First-principles data

Calculations on AgTe2Se (I4/mmm) (uniaxial strain ∥ [001]: -1.5%) with GGA-PBEsol yield a minimum optical phonon frequency ω_min at the Γ point (imaginary modes negative) of 31.85 1/cm.
Calculations on CdHgI4 (P-4m2) (biaxially strained by -1.5% in the (001) plane) with PBE+D3 yield a minimum optical phonon frequency ω_min at the Γ point (imaginary modes negative) of 15.49 1/cm.
With PBE+D3(BJ), we obtain for cadmium(II) chloride (R-3m) (biaxially strained by +2% in the (0001) plane) a minimum optical phonon frequency ω_min at the Γ point (imaginary modes negative) of 124.8 1/cm, a direction-averaged optical dielectric constant of 3.455 and a n_avg (long-wavelength limit, mean over directions) of 1.859. When unstrained CdCl2 (R-3m) is measured, the refractive index is 1.85 (at 589 nm, middle principal value).
Calculations on SnSiO4 (Cmmm) (strained +6.75% in shear between [001] and [010]) with DFT-LDA yield a minimum optical phonon frequency ω_min at the Γ point (imaginary modes negative) of 133.3 1/cm, a direction-averaged optical dielectric constant of 4.048 and a n_avg (long-wavelength limit, mean over directions) of 2.012.
With DFT-LDA, we obtain for tetragonal lead monoxide a minimum optical phonon frequency ω_min at the Γ point (imaginary modes negative) of 88.43 1/cm.
Calculations on α-quartz SiO2 (P3221) (+2% biaxial strain in the (0001) plane) with GGA-PBE yield a minimum optical phonon frequency ω_min at the Γ point (imaginary modes negative) of 95.62 1/cm, a direction-averaged optical dielectric constant of 2.376, a n_avg (long-wavelength limit, mean over directions) of 1.541 and a birefringence Δn (ne − no) of 0.001. Experimentally, unstrained SiO2 (quartz (amethyst), P3121) has a size of the birefringence of 0.009 (single crystal). Experimentally, unstrained SiO2 (quartz, P3121) has a refractive index of 1.553 (at 589.3 nm, 293 K). Experimentally, unstrained SiO2 (α-quartz, P3121) has an electronic permittivity of 2.4.
With DFT-LDA, we obtain for YAl3O6 (R3) (uniaxial strain ∥ [0001]: -3.6%) a minimum optical phonon frequency ω_min at the Γ point (imaginary modes negative) of 163.1 1/cm.
Calculations on NiAl2 (Immm) (biaxially strained by -0.8% in the (001) plane) with GGA-PBE yield a minimum optical phonon frequency ω_min at the Γ point (imaginary modes negative) of 198.1 1/cm.
With MACE-MPA-0 (machine-learned potential), we obtain for Ga2Al5BN8 (P3m1) a minimum optical phonon frequency ω_min at the Γ point (imaginary modes negative) of 45.38 1/cm.
Calculations on Pb4SSe3 (P4/mmm) (-4.5% uniaxial strain along [001]) with GGA-PBE yield a minimum optical phonon frequency ω_min at the Γ point (imaginary modes negative) of -42.50 1/cm.
Calculations on NiRu2 (P-3m1) with GGA-PBEsol yield a minimum optical phonon frequency ω_min at the Γ point (imaginary modes negative) of 109.2 1/cm.
Calculations on tungsten disulphide (P63/mmc) with PBE+D3(BJ) yield a minimum optical phonon frequency ω_min at the Γ point (imaginary modes negative) of 29.21 1/cm and a direction-averaged optical dielectric constant of 11.63. Experiment gives WS2 (3R, R3m) an electronic permittivity of 19 (in the basal plane, 298 K, derived from reflectance at 0.83 um).
Calculations on hexagonal diamond Si (P63/mmc) (+2.4% uniaxial strain along [1-100]) with SCAN yield a minimum optical phonon frequency ω_min at the Γ point (imaginary modes negative) of 116.4 1/cm.
Calculations on CsRbFCl (P4mm) with vdW-DF-cx yield a minimum optical phonon frequency ω_min at the Γ point (imaginary modes negative) of 26.23 1/cm.
Calculations on magnesium metatitanate (C2/m) (biaxially strained by +3% in the (001) plane) with GGA-PBEsol yield a minimum optical phonon frequency ω_min at the Γ point (imaginary modes negative) of 86.09 1/cm.
Calculations on Mg2ScBiO6 (P4/mmm) with MACE-MPA-0 (machine-learned potential) yield a minimum optical phonon frequency ω_min at the Γ point (imaginary modes negative) of -241.5 1/cm.
Calculations on Al2SbAs (P-4m2) with SevenNet-l3i5 (machine-learned potential) yield a minimum optical phonon frequency ω_min at the Γ point (imaginary modes negative) of 83.11 1/cm.
With GFN1-xTB (tight binding), we obtain for In4PAs2Sb (Amm2) a minimum optical phonon frequency ω_min at the Γ point (imaginary modes negative) of -40.06 1/cm.
Calculations on In2AlAsSb2 (P3m1) (biaxially strained by +3% in the (0001) plane, cell otherwise fixed) with GGA-PBEsol yield a minimum optical phonon frequency ω_min at the Γ point (imaginary modes negative) of 37.61 1/cm.
Calculations on a sheet of MoSeTe (+3% biaxial strain in its plane) with Stillinger-Weber (force field) yield a minimum optical phonon frequency ω_min at the Γ point (imaginary modes negative) of 136.4 1/cm.
With GGA-PBE, we obtain for BaMgSe2 (R-3m) (under an applied pressure of 2 GPa) a minimum optical phonon frequency ω_min at the Γ point (imaginary modes negative) of 95.79 1/cm.
Calculations on CuAu-I ordered InGaAs2 (P-4m2) with DFT-LDA yield a minimum optical phonon frequency ω_min at the Γ point (imaginary modes negative) of 55.88 1/cm.
Calculations on In2GaSb3 (I-4m2) with PET-OMat-S (machine-learned potential) yield a minimum optical phonon frequency ω_min at the Γ point (imaginary modes negative) of 35.87 1/cm.
Calculations on Sb2SSeTe (R3m) (biaxially strained by +1.5% in the (0001) plane) with PBE+D3(BJ) yield a minimum optical phonon frequency ω_min at the Γ point (imaginary modes negative) of 47.53 1/cm.